Crystal; Symmetry; System; Method; E_vac − E_VBM [eV]; measured
Rb2TeO2F4; -; (110) thin film, ~10 Å slab cut parallel to the {10-10} planes of the hexagonal parent structure; TASK; 6.0; -
KO3I; P21/m; (010) surface, film thickness 12.7 Å; SCAN; 6.4; -
InGa2N2As; P3m1; (11-20) surface, film thickness 7.1 Å; optB88-vdW; 5.1; -
α-cristobalite silicon(IV) oxide; -; (001) surface, film thickness 12.3 Å; N12-SX; 9.2; SiO2 (amorphous): ionisation energy 9.4 eV